r²SCAN run on Pd7InSb2As2 in I4/mmm finished: hyperbolic window width = 0.00 eV, mean ε2 over 800–2500 nm (interband only, no Drude term) = 45
r²SCAN run on SrAuZn2In in Imm2 finished: N(EF) = 0.49 per eV per atom